r²SCAN+rVV10 predicts that Ba5InBr5 (barium indium bromide) (C2/m) has a CIELAB lightness L* of 49, a CIELAB a* of 4, a color parameter b* of 8 and a C* value in CIELAB color space of 9.
HSE06 gives C9H5BrO2 (P21) a calculated minimum direct band gap of 4.05 eV and a calculated E_g (with SOC) of 3.98 eV.